{"formula": "amorphous InGaZnO₄", "case": "Zn atom (bonded to 5 O; to 4 O without the defect; 3.89 Å from the defect) at an O vacancy (charge +2; the missing O was bonded to 2 Ga and 1 Zn; nearest metals Zn at 1.9 Å, Ga at 2.1 Å, Ga at 2.7 Å, In at 3.6 Å and Ga at 3.8 Å)", "xc": "LAK on r²SCAN geometries", "remark": "such values missed their lab check; a learned potential made the glass; includes a lasting rearrangement of the glass; the sign means little, as η is near 1", "nuclear quadrupole coupling constant C_Q of ⁶⁷Zn [MHz]": 13.2}